| formula | symmetry | method | remark | highest-frequency Γ mode without LO–TO splitting [cm⁻¹] |
|---|---|---|---|---|
| Ni2Cu5 | C2/m | MACE-MPA-0 (machine-learned potential) | without LO-TO splitting | 232 |
| NaCuCl2 | P3m1 | PET-OMAD-S+D3(BJ) (machine-learned potential) | without LO-TO splitting | 261 |